{"compound": "bare Ru(0001)", "system": "surface Ru atom (bonded to 9 Ru, and to O and C of the adsorbate; level with the adsorbate-free surface's top heavy atom; one of 3 alike) beside intact adsorbed Cr(CO)6, coverage 0.99 per nm²", "method": "r²SCAN+rVV10", "remark": "at best metastable, as a reacted form is lower", "length of the shortest ruthenium–ruthenium bond [angstrom]": 2.55, "largest bond length d(Ru–Ru) [angstrom]": 2.76, "Ru–O bond length to the adsorbate [angstrom]": 2.10, "Ru–C bond length to the adsorbate [angstrom]": 2.14}